First-principles data

film of cubic BAs (111)B on hexagonal BN (0001) / r2SCAN+rVV10 / interface dipole: 0.28 eV
film of tetragonal NbAs (001) on cubic InP (110) / r2SCAN+rVV10 / interface dipole: -0.30 eV